First-principles data

[HSE06 ΔSCF on r2SCAN+rVV10 geometries] wurtzite ZnO(10-10) hydroxylated to 3.0 terminal and 3.0 bridging OH plus 3.0 adsorbed H2O per nm², C atom (in C5HF6O2; bonded to H and 2 C) of reacted hexafluoroacetylacetone (enol) (split into C5HF6O2 (on Zn) and H (on O)), adsorption density 0.75 nm⁻² (remark: its lab check passed, but had no case like this; other products may be lower): EB(C 1s) (adsorbate-free surface E_vac = 0, calibrated to one experimental line) = 289.67 eV
[transition-state theory with Eckart tunneling on ωB97M-V//ωB97X-D3(BJ)] BCl3 + CH3C(O)OH → BCl2OC(CH3)(O) + HCl (gas-phase protonolysis) (remark: this method missed its lab check on rates; overstated, as the saddle lies below the reactants): log10 rate constant (cm3 molecule-1 s-1, 100 °C, high-P limit) = -12.5, log10 rate constant (cm3 molecule-1 s-1, 200 °C, high-P limit) = -12.9, log10 rate constant (cm3 molecule-1 s-1, 300 °C, high-P limit) = -13.2, log10 rate constant (cm3 molecule-1 s-1, 400 °C, high-P limit) = -13.3
[r²SCAN] Ta (Im-3m), interstitial Ar, under 1 bar of Ar, if no compound forms (remark: not checked against measurements): log₁₀ solubility of Ar (Ar/host atomic ratio) at 100 °C = -123.4, log₁₀ solubility of Ar (Ar/host atomic ratio) at 400 °C = -71.3, log₁₀ solubility of Ar (Ar/host atomic ratio) at 800 °C = -47.1
[r2SCAN+rVV10] SnO2 (amorphous), reaction Sn-O + HBr → Sn-Br + H-O of one molecule with one Sn-O bond, attack on Sn bonded to 6 O, cleaving one typical 2.17 Å bond to O that links 3 Sn, at 101° and 106° to that bond (remark: this method missed its lab check on reaction energies; a learned potential made the glass; other bonds change too; the search is unsure in glasses with a metal; the molecule falls apart with no barrier): ΔEr with respect to the isolated gas molecule and the empty glass host (exothermic if < 0) = 1.42 eV
[r²SCAN] ordered Hf0.5Zr0.5O2 (Pc), H in an interstitial position complexed with Ta replacing Hf (H_i–Ta_Hf), total spin moment of 0 μB in the +2 charge state and 1 μB in the +1 charge state (remark: one charge is never the lowest (negative U); the pair isn't bound at some charges; such values missed their lab check): relaxation energy in charge state +2, from the equilibrium geometry of charge state +1 = 0.82 eV, Huang–Rhys factor in charge state +2, starting from the geometry of charge state +1 = 15, ħΩ (charge +2, +2/+1 configuration coordinate) = 45 meV, ħΩ (charge +1, +2/+1 configuration coordinate) = 41 meV
[ωB97M-V//ωB97X-D3(BJ)] the product complex of the gas-phase protolysis Ta(CH3O)3(OH)2 + H2O → Ta(CH3O)2(OH)3 + CH3OH, singlet (remark: not checked against measurements): relative enthalpy ΔH at 298 K (isolated reactants taken as zero) = -44.0 kJ mol⁻¹
[r²SCAN] indium zinc oxide (amorphous, 5 In per 1 Zn), In atom (with a share of the trapped electrons; neighbours O at 2.09, 2.19, 2.27 and 2.56 Å; nearest metal In at 3.20 Å; 1.71 Å from the defect) at an O vacancy with one H 3.4 Å away (charge -1; as H on metal; the missing O was bonded to 3 In and 1 Zn; the metals nearest to the vacant site are In at 1.7 Å, In at 2.0 Å, In at 2.4 Å, In at 2.5 Å and Zn at 3.7 Å) (remark: not checked against measurements; a learned potential made the glass; the structure isn't a minimum in HSE06; it may ionize in a larger cell; metals trap two of the electrons, and in HSE06 such forms are almost never as stable as charge +1; without the cell's charged background, about 0.2 eV higher per unit of positive charge; with the core hole its sign may differ): initial-state indium 1s core-electron binding energy minus its mean value in the film without defects = 0.38 eV, In 1s BE shift (initial state only, same atom, defective minus pristine) = 0.36 eV
[G0W0@ωB97X-D3(BJ)//ωB97X-D3(BJ)] gaseous Mg(OH)(dmap), name: (1-dimethylamino-2-propoxo)(hydroxo)magnesium (remark: not checked against measurements): binding energy of occupied level 8, counted from the highest, with levels of like energy grouped = 13.5 eV, binding energy of occupied level 9, counted from the highest, with levels of like energy grouped = 14.0 eV, binding energy of occupied level 10, counted from the highest, with levels of like energy grouped = 14.5 eV, binding energy of occupied level 11, counted from the highest, with levels of like energy grouped = 14.9 eV, binding energy of occupied level 12, counted from the highest, with levels of like energy grouped = 14.9 eV, binding energy of occupied level 13, counted from the highest, with levels of like energy grouped = 15.6 eV
[HISS] oxygen vacancy (V_O) close to the interface of arsenic-terminated GaAs(001) with Al2O3, 4.7 Å into the amorphous Al2O3 from interface 1, the upper As-terminated (001) face of GaAs against Al2O3, at a site bonded to 2 Al, Fermi level at the VBM of GaAs, against O2 molecules (remark: one site in one model; a lower structure may be missing; not checked against measurements): formation energy (q = +2) = 6.55 eV
[PBEsol ΔSCF on r2SCAN geometries] MgO, Au replacing Mg (Au_Mg), charge -1, atom: O with 5 Mg at 1.93 to 2.11 Å and 1 Au at 2.35 Å, 2.3 Å from the defect (remark: such values missed their lab check): change in oxygen 1s binding energy from its perfect-crystal value = -1.06 eV
[r2SCAN+rVV10] a single Al adatom on Co(0001) under 1.5% of biaxial tension (remark: not checked against measurements): lowest hopping diffusion barrier = 0.153 eV
[r²SCAN] GaSb (F-43m), substitutional Zn on the Ga site at the Sb-core 30° Shockley partial, Burgers vector 1/6⟨112⟩, line along ⟨110⟩, glide plane (111), core structure: glide set, with its core atoms paired along the line, one defect per 17.3 Å of line (remark: this method missed its lab check in Si; includes the potential of a charged line, which depends on the cell): binding energy to the dislocation in charge state -1 (positive = attractive) = 0.26 eV
[r2SCAN+rVV10 on r2SCAN geometries] clean W(110), one impact of a neutral 25 eV Ne atom, normal incidence, impact line 0.87 Å from a top W atom and 0.84 Å from another W atom 2.1 Å below the top, slab at 0 K, at peak force on the projectile (remark: not checked against measurements; one trajectory, not a mean): relative potential energy (reference: substrate at rest, projectile far from the surface) = 17.29 eV
[r²SCAN] amorphous In-Ga oxide (In:Ga = 1:5), Ga atom (bonded to 4 O; 3.30 Å from the defect) at an O vacancy (charge +2; the missing O was bonded to 1 In and 2 Ga; nearest metals Ga at 2.1 Å, Ga at 2.3 Å, In at 2.4 Å, Ga at 3.1 Å and Ga at 3.2 Å) (remark: not checked against measurements; a learned potential made the glass; includes a lasting rearrangement of the glass; without the cell's charged background, about 0.2 eV higher per unit of positive charge; with the core hole its sign may differ): initial-state gallium 1s core-electron binding energy minus its mean value in the film without defects = -0.25 eV, Ga 1s BE shift (initial state only, same atom, defective minus pristine) = 0.19 eV
[HSE06] amorphous ternary In-Ta-O oxide, In:Ta = 5:1 by atom count (remark: a learned potential made the glass; not checked against measurements): In character of the lowest unoccupied state = 43 %, Ta character of the lowest unoccupied state = 2 %, O character of the lowest unoccupied state = 55 %
[r2SCAN ΔSCF on r2SCAN+rVV10 geometries] Si(111), with one Cl on each top Si atom, Si atom (in SiH3; bonded to 3 H, and to Si of the surface) of reacted Si2H6 (split into SiH3 (on Si) and ClH3Si (with Cl from the slab, with no bond to the surface)), coverage 0.87 per nm² (remark: not checked against measurements; other products may be lower): Si 2p3/2 core-electron binding energy shift (ΔCEBE) relative to Si bound to 3 H and Si in an isolated Si2H6 molecule = -1.41 eV, initial-state Si 2p3/2 CLS vs. Si with 3 H and one Si as nearest neighbors in Si2H6 vapor = 0.61 eV, final-state contribution to the Si 2p3/2 core-level shift relative to Si bonded to 3 H and Si in gas-phase Si2H6 = -2.02 eV
[CCSD(T)//ωB97X-D3(BJ)] gas-phase dissociative electron attachment e⁻ + ZnCpCl → ZnCp⁻ + Cl (remark: not checked against measurements): thermochemical onset at 0 K = 2.69 eV
[r²SCAN] amorphous In-Ga-Zn oxide (In:Ga:Zn = 1:3:2), O atom (bonded to 2 Ga and 1 Zn; 3.91 Å from the defect) at an O vacancy with one H 3.9 Å away (charge -1; as H on metal; the missing O was bonded to 1 Ga and 3 Zn; the metals nearest to the vacant site are Ga at 1.6 Å, Zn at 1.6 Å, Ga at 2.0 Å, Ga at 3.2 Å and Ga at 3.3 Å) (remark: not checked against measurements; a learned potential made the glass; it may ionize in a larger cell; metals trap two of the electrons, and in HSE06 such forms are almost never as stable as charge +1; without the cell's charged background, about 0.2 eV higher per unit of positive charge; with the core hole its sign may differ): initial-state oxygen 1s core-electron binding energy minus its mean value in the film without defects = -0.54 eV, O 1s BE shift (initial state only, same atom, defective minus pristine) = -0.09 eV
[r²SCAN] Cd-doped SiGe (F-43m, 3.7×10²⁰ cm⁻³, 1.56% of Ge sites substituted), ordered alloy host, periodically repeated neutral impurities of -43m point symmetry, r2SCAN lattice of the dopant-free host (remark: not checked against measurements): interatomic distance from Cd averaged over its first nearest neighbors (1NN) = 2.495 angstrom, off-site displacement of the cadmium atom = 0.00 angstrom, mean nearest-neighbour distance at the substitution site in the pristine host = 2.402 angstrom
[HSE06] α-quartz GeO2 (P3121), Mg on Ge's site, charge +2, spin 2, about C1 symmetry (remark: a lower, rearranged state exists; the ground state is unsure): total spin population on the Ge atoms = -0.04 electrons, total spin population on the Mg atoms = -0.01 electrons, total spin population on the O atoms = 4.05 electrons
[HSE06 on r2SCAN geometries] amorphous In-Ga-Zn-O (In:Ga:Zn = 3:2:1), In atom (bonded to 4 O; 3.88 Å from the defect) at interstitial H (charge -1; as H on metal; nearest metals Ga at 1.5 Å, In at 2.3 Å, Ga at 3.4 Å, Ga at 3.7 Å and Zn at 3.8 Å) (remark: such values missed their lab check, which had only other elements; a learned potential made the glass; usually not the lowest form at this charge; includes a lasting rearrangement of the glass): ¹¹⁵In quadrupolar coupling constant C_Q = -144 MHz
[PBEsol] saturated AlN(10-10) with one Al–NH2 bond per topmost Al and one N–H bond per topmost N, band of the symmetric N-H stretch of weakly hydrogen-bonded NH2 bonded to Al (2 modes per cell) at the reacting site before the step N-H* + N-Hf(NH2)3* → (N)2Hf(NH2)2* + NH3 (earlier: HfCl4 binds at N-H and loses Cl as HCl, then NH3 replaces the grafted group's Cl with NH2, releasing HCl (three times)), in-plane cell area of 0.9 nm² (remark: not checked against measurements; another conformer than in r2SCAN+rVV10): IR intensity per cell from the dynamic dipole normal to the surface = 14 km/mol
[r2SCAN-D4/SMD//B3LYP-D4] reaction in water in which HO2⁻ retains its O–O bond while cleaving the Al–O bond of an Al(OH)2(H2O)-OAl(OH)2(H2O) cluster used to model Al2O3, 1 M etchant, 3 more waters treated explicitly, bond from the metal to the incoming group forms first (remark: this method missed its lab check; includes the metal's uptake of water; the metal may hold too few waters; forms with a further bridge, which can be much lower, were left out): ΔG(TS4) vs. separated reactants (Al–O cleavage, 25 °C) = -24.9 kJ mol⁻¹, G(product complex) − G(separated reactants) at 25 °C = -48.3 kJ mol⁻¹
[LDA on r2SCAN+rVV10 geometries] a shorted capacitor of polar (Pca21) Hf0.5Zr0.5O2 (001) between Mo(110) electrodes, 8 cation planes thick, ordered alloy, at -2% biaxial strain, bcc Mo strained to fit the film, abrupt single-domain model, polarization counted from cubic fluorite (remark: not checked against measurements): internal electric field along the film normal (positive along the polarization) = 1.4 MV/cm